Simulation summary

With ωB97M-V//ωB97X-D3(BJ), we obtain for formation of the O⁺ fragment ion from gaseous SO2(OH)⁺ by neutral loss of SO(OH) (remark: not checked against measurements) a dissociation energy at 0 K of 7.96 eV.
With ωB97M-V//ωB97X-D3(BJ), we obtain for the reaction Hf(NH2)2⁺(g) → Hf(NH2)⁺(g) + NH2(g) (remark: not checked against measurements; spin-contaminated) a dissociation energy at 0 K of 4.31 eV.